Calculated properties

ZrVGe (I4/mmm), Hf substituting for V, 1 in 10
functional: vdW-DF2
density of states within about 0.4 eV of the Fermi level: 0.663 states/eV per atom

SbSe2 (C2/m), sheet, 1 layer
functional: rVV10
cleavage energy: 0.46 J/m2

Cd3MgSTe4Zn (No. 9)
functional: PET-MAD-S 1.6 (machine-learned potential)
shear modulus (Hill average): 15.53 GPa
Young's modulus (Hill average): 41.50 GPa
highest zone-centre vibration of the computed cell: 326.4 cm⁻¹
energy of mixing from Mg2Cd3STe4 and Zn2Cd3STe4 in the Imm2 structure: 0.791 meV/atom
Poisson's ratio (Hill average): 0.336
longitudinal speed of sound in a polycrystal: 3.486 km/s

GaPtRh6 (No. 12), neutral antisite Ga on the Rh sublattice (next to 2 Ga, 2 Pt and 8 Rh), 32-atom cell
functional: DFT-HSE06
density of states within about 0.4 eV of the Fermi level: 0.720 states/eV per atom